According to r²SCAN+rVV10, orthorhombic AuCs2Cl4 (Cmmm, no. 65) has a mass per unit volume of 4.35 g cm⁻³, an energy relative to competing phases of 40 meV per atom and an atomisation energy per atom of 3.09 eV atom⁻¹.

At the r²SCAN+rVV10 level, monoclinic Sn2K2S5 (C2/c, no. 15) shows a volume per atom of 26.1 Å3/atom.